Calculated properties

MgCd2ZnSe4 (No. 160) | DFT (r2SCAN) | calculated band gap 1.4 eV
Zr4TiNb3Ge4 (No. 121) | DFT (LDA) | calculated band gap 0.0 eV
HfCoCuAl (Pmm2) | DFT (PBEsol) | calculated band gap 0.0 eV
CaSnF6 (P312) | hybrid DFT (HSE06) | calculated band gap 8.0 eV